Computed values

| Formula | Symmetry | Case | Functional | Remark | Result |
|---|---|---|---|---|---|
| PtCo₂ | Pnma | (100)-oriented surface, 10.3 Å thick | HSE03 | doubtful: the cells may be in different spin or electronic states, so their differences needn't come from the stated change | WF 4.54 eV |
| BaAuSbTe3 | P21/m | - | HSEsol | - | calculated smallest direct gap 0.790 eV |